Co₅CuAl₆ (Cmmm, no. 65), manganese substituting for cobalt (site 3 of 3), with 5% manganese; DFT (r2SCAN) (remark: doubtful); total magnetization of the cell: 12.88 μ_B
NaBS₂ (R-3c, no. 167), lead substituting for sodium, with 16.7% lead; DFT (r2SCAN); total magnetization of the cell: 1 μ_B; maximum local spin moment: 0.140 μ_B
stannite-type Cu₂ZnGeS₄, titanium substituting for copper, 1 in every 10 substituted; DFT (r2SCAN) (remark: doubtful: the moment doesn't fit the electron count, so bands are partly filled on this k-mesh); total magnetization of the cell: 1.963 μ_B; maximum local spin moment: 1.263 μ_B
WMo3Se6Te2 (Cm), Bi substituting for Se (site 1 of 3), 1 in 12; hybrid DFT (HSE06) (remark: doubtful); total magnetization of the cell: 0.500 μ_B; maximum local spin moment: 0.188 μ_B
W₂Mo₂S₅Te₃ (P3m1, no. 156), scandium substituting for tungsten (next to 6 S), 1 in every 6 substituted; hybrid DFT (HSE06) (remark: doubtful); total magnetization of the cell: 0.000 μ_B; maximum local spin moment: 0.001 μ_B
Cd3SSe2 (P3m1), In substituting for Cd (site 3 of 6), 1 in 18; DFT (r2SCAN) (remark: doubtful: the moment doesn't fit the electron count, so bands are partly filled on this k-mesh); total magnetization of the cell: 0.556 μ_B; maximum local spin moment: 0.075 μ_B
Cd₅Zn₃S₇Se (P3m1, no. 156), phosphorus substituting for sulfur (site 5 of 7), 1 in every 21 substituted; TASK (remark: doubtful: the moment doesn't fit the electron count, so bands are partly filled on this k-mesh); total magnetization of the cell: 0.575 μ_B; maximum local spin moment: 0.093 μ_B
Bi₂O₂Te (I4/mmm, no. 139), iron substituting for bismuth, 1 in every 10 substituted; HISS; total magnetization of the cell: 3.219 μ_B; maximum local spin moment: 3.519 μ_B